Calculated properties

Formula	Symmetry	Case	Functional	Remark	Result
CO2	Fm-3m, #225	P = 6 GPa	mTASK	-	density of states within about 0.4 eV of the Fermi level 0.537 states/eV per atom
SnSeO	P3m1	-	TASK	-	density of states within about 0.4 eV of the Fermi level 0.147 states/eV per atom
TaMnIr2	Pmmm, #47	P = 2 GPa	r²SCAN	not the ground state	density of states within about 0.4 eV of the Fermi level 0.588 states/eV per atom; spin polarisation near the Fermi level -1.47 %; largest spin moment on one atom 3.121 μB
MgTi2O4	Fd-3m, #227	-2.4% uniaxial deformation along [111]	BEEF-vdW	-	density of states within about 0.4 eV of the Fermi level 0.621 states/eV per atom
MoWCoNi2Si4	C2	C2 order with 0% unlike pairs	HSE	-	density of states within about 0.4 eV of the Fermi level 0.321 states/eV per atom
Pd6PtGe4	P3m1	on the lattice of Ni6PtGe4	r²SCAN	-	density of states within about 0.4 eV of the Fermi level 0.327 states/eV per atom
Ca2Cu6P5	I4/mmm, #139	-0.8% biaxial strain parallel to (001)	DFT-LDA	-	density of states within about 0.4 eV of the Fermi level 0.211 states/eV per atom
Ag3Mn3VS8	R-3m, #166	biaxially strained by +1.5% in the (0001) plane, cell otherwise fixed	HISS	-	density of states within about 0.4 eV of the Fermi level 0.124 states/eV per atom; spin polarisation near the Fermi level 99.85 %; largest spin moment on one atom 4.281 μB; energy relative to the unstrained cell 3.974 meV/atom; mean in-plane stress, positive in tension 2.154 GPa